Computed values

trigonal MgNpRuO6 [P-31c] was studied in r²SCAN, where its density equals 7.18 g/cm³ and its cohesive energy equals 5.62 eV/atom.